{"formula": "aqueous-phase [Cu(C₂H₃O₃)(H₂O)₄]+", "case": "octahedral, doublet, ligand bound by 1 alcohol OH and 1 carboxyl O, protonated at coordinated alcohol O; ligand, in any protonation state: glycolate", "xc": "B3LYP-D4/C-PCM with no outer waters", "length of the bond between Cu and the carboxyl O of the ligand [Å]": 1.933, "bond length from Cu to the ligand's alcohol OH [Å]": 2.060, "min. Cu–water bond length [Å]": 2.015, "longest Cu–OH2 bond length [Å]": 2.343}
{"formula": "bare GaAs (001) face with the α variant of the centered 4×4 reconstruction", "case": "reaction PH3(g) → PH2* + H* (dissociative adsorption; PH2 goes to the Ga atom and H to the As atom) at the two atoms of one dimer (bare Ga and bare As), at the center dimer of a dimer block, 1.28 nm² supercell", "xc": "rev-vdW-DF2//r²SCAN+rVV10", "remark": "r2SCAN+rVV10 missed its lab check on barriers", "barrier height referenced to the adsorbed state [eV]": 1.32, "saddle-point energy relative to the separated reactants [eV]": 0.68, "activation energy of the reverse reaction [eV]": 0.98}
{"formula": "dissociation of adsorbed CH₃CH₂CH into adsorbed CH₃CH₂C and H on Mo(110)", "xc": "optB88-vdW//rev-vdW-DF2", "remark": "the same calculation in rev-vdW-DF2 missed its lab check", "forward barrier E_a,fwd, referenced to the adsorbed reactant [eV]": 0.19}
{"formula": "monoclinic HfO₂", "sg": "#14", "case": "Ca_Hf defect, spin magnetic moments of 0 and 1 μB in charge states 0 and -1, respectively, metastable in charge state -1", "xc": "HISS", "remark": "one charge is never the lowest (negative U); this method missed its lab check", "acceptor ionization energy (0/1-) [eV]": 2.13, "(0/1-) acceptor level below the conduction band [eV]": 4.45}
{"formula": "bare W(100) surface", "case": "one impact of a neutral 25 eV He atom, projectile launched perpendicular to the surface, aimed to miss one top-layer tungsten atom by 1.41 Å and another by 1.74 Å, 0 K target, depths taken from the highest host atom, negative above it", "xc": "r²SCAN molecular dynamics", "remark": "one trajectory, not a mean", "distance between the projectile and the closest atom at time 12.4 fs [Å]": 1.17, "distance between the projectile and the closest atom at time 13.4 fs [Å]": 1.07, "distance between the projectile and the closest atom at time 21.9 fs [Å]": 1.22, "distance between the projectile and the closest atom at time 29.8 fs [Å]": 1.84, "distance between the projectile and the closest atom at time 34.1 fs [Å]": 2.47, "distance between the projectile and the closest atom at time 40.3 fs [Å]": 3.70}
{"formula": "Mo on Si's site in a stack of amorphous SiO2 between Mo(110) electrodes with 1.8 more O per nm²", "case": "interface 1, 2.4 Å from the electrode's outermost plane, site with 4 O neighbours, 8.9×10¹³ per cm²", "xc": "r2SCAN", "remark": "one site in one model; includes another atom's leaving its site", "number of electrons transferred from the defect to the electrode (Bader)": -0.78, "distance from the Mo atom to its nearest bonded neighbour, O [Å]": 1.92, "net atomic charge of Mo from Bader analysis [e]": 1.28}
{"formula": "H-covered amorphous InGaZnO₄ (12.0 H/nm², initially bare)", "case": "simulation cell with a 1.16 nm² cross-section parallel to the surface", "xc": "r²SCAN+rVV10", "remark": "a rebuilt layer, which a real surface needn't reach; one patch of a glass that a learned potential made", "number of severed backbonds in the slab cell": 12}
{"formula": "bare Cu(110) surface", "case": "(dimethylamino)trimethylsilane adsorbed, cell footprint 1.08 nm²", "xc": "transition-state theory on optB88-vdW//r²SCAN+rVV10", "remark": "not checked against measurements", "activation energy for molecular desorption from the Arrhenius equation at 250 °C [eV]": 0.97, "log10 of the rate constant for non-dissociative desorption in s⁻¹ at 150 °C": 6.5, "log10 of the rate constant for non-dissociative desorption in s⁻¹ at 250 °C": 8.8, "log10 of the rate constant for non-dissociative desorption in s⁻¹ at 350 °C": 10.2, "log10 of the rate constant for non-dissociative desorption in s⁻¹ at 450 °C": 11.3}
{"formula": "gas-phase reaction Mo(NtBu)2(NMe2)2 + H2O → Mo(NtBu)2(NMe2)(OH) + HNMe2", "xc": "ωB97M(2)//PBE0-D3(BJ)", "remark": "not checked against measurements; the barrier from the reactants' complex may be much higher", "Δ‡H (one step, 298 K, from separated reactants) [kJ/mol]": 6.6}
{"formula": "glassy phosphosilicate network of composition Si₃₂P₄O₇₄ with 0.125 P atoms per Si", "case": "reaction Si-O + HF → Si-F + H-O of one molecule with one Si-O bond, transition state for one 1.62 Å Si–O bond chosen for a low TS energy, attacked Si bonded to 4 O, leaving O bonded to 2 Si with a bond angle of 132°", "xc": "r²SCAN+rVV10", "remark": "the glass is a bond-switching model", "magnitude of the imaginary frequency with all other glass atoms fixed [1/cm]": 645, "interatomic distance from the attacked Si center to the leaving-group O [Å]": 1.78, "distance between the attacked Si and the F of the molecule [Å]": 1.92, "distance between the F of the molecule and the transferred H [Å]": 1.16, "interatomic distance between the departing O and the migrating H [Å]": 1.22}
{"formula": "clean CoSi₂(111) surface with Si–Co–Si trilayer termination", "case": "C atom (bonded to H and 2 C, and to Co of the surface) of intact adsorbed hexafluoroacetylacetone (enol), adsorbate coverage of 0.91 per nm²", "xc": "r²SCAN ΔSCF on r²SCAN+rVV10 geometries", "remark": "not checked against measurements", "core-level C 1s binding-energy shift (relative to C bonded to H and 2 C in gaseous Hhfac, after adding the adsorbate-free surface's work function) [eV]": -2.22, "initial-state part of the C 1s shift (relative to C bonded to H and 2 C in gaseous Hhfac, after adding the adsorbate-free surface's work function) [eV]": 0.81, "final-state (screening) part of the C 1s shift (relative to C bonded to H and 2 C in gaseous Hhfac, after adding the adsorbate-free surface's work function) [eV]": -3.03}
{"formula": "an antiparallel bilayer of CdI2-type PbCl2 on InSe midway between AbbA BaC and AbbA CbA stacking", "case": "sites lettered from the bottom, anions in capitals, strained to a common lattice", "xc": "HSE06-D3(BJ) on r²SCAN+rVV10 geometries", "remark": "not checked against measurements; sensitive to the layer spacing, which this method didn't relax", "sliding energy relative to the AbbA BaC registry [meV per unit cell]": 23.42}
{"formula": "non-crystalline Al₂SiO₅", "case": "one He atom, bottleneck of one cell, ring = 4 Al + 2 Si + 6 O, d(bottleneck center–nearest atom) = 1.73 Å in the unperturbed host, guest–host d_min = 2.11 Å for He···O", "xc": "r²SCAN+rVV10", "remark": "not checked against measurements; a learned potential made the glass", "gas permeation barrier, taken as the maximum insertion energy along the easiest path through the glass with respect to the free gas [eV]": 0.94, "migration energy E_m (deepest site to the peak of the lowest-barrier path across the glass) [eV]": 0.96, "zero-point energy (ZPE) correction to the energy barrier for permeation [eV]": 0.07}
{"formula": "solid Ta(dmamp)2(NtBu)Cl", "case": "P21/c molecular crystal with 4 formula units in the primitive unit cell", "xc": "r²SCAN-D4//rev-vdW-DF2", "remark": "the same calculation in rev-vdW-DF2 missed its lab check on differences between like compounds", "energy of sublimation in the static-lattice approximation [kJ/mol]": 108.0, "ΔH_sub(298 K) estimated as ΔE_static − 2RT [kJ/mol]": 103.0, "D4 dispersion contribution to the static sublimation energy [kJ/mol]": 74.1}
{"formula": "SiCl₂/Rh(211)", "xc": "RPBE//rev-vdW-DF2", "remark": "the same calculation in rev-vdW-DF2 missed its lab check; some starts fell apart, so it may be short-lived", "surface binding energy of the adsorbate, E_b (negative if bound) [eV]": -2.81, "formation energy referenced to gas-phase HCl, SiH₄ and H₂ [eV]": -2.89}
{"formula": "substitutional Ta at the Al site of the Σ5 (310)[001] symmetric tilt grain boundary in CsCl-type RuAl", "case": "replacing Al at the most compressed boundary site, coverage of one solute atom per 0.84 nm²", "xc": "r2SCAN", "remark": "not checked against measurements", "E_seg relative to a substitutional site in bulk RuAl (negative if bound) [eV]": 1.20}